amorphous InGaZnO4, Ga atom (bonded to 4 O; 2.45 Å from the defect) at interstitial H (charge +1; as a hydroxyl; nearest metals Ga at 2.4 Å, Ga at 2.5 Å, In at 2.5 Å, In at 2.6 Å and Zn at 3.3 Å) / HSE06 on r²SCAN geometries (remark: such values missed their lab check; a learned potential made the glass; the sign means little, as η is near 1) / quadrupole coupling C_Q of ⁷¹Ga 16.2 MHz